Calculated properties

formula	space group	case	theory	remark	surface energy [J/m2]
HfPd₆Zn₅	Cmmm	(010)-oriented surface, 6.0-Å-thick slab	rev-vdW-DF2	doubtful: it includes the strain energy of another functional's geometry	1.52